Bi2CuO4 in Pbam, no. 55 by HSE06 -> calculated least direct gap 3.12 eV
Zr3Ni5Pd4 in P-3m1 by r2SCAN -> volume 14.3 Å³/atom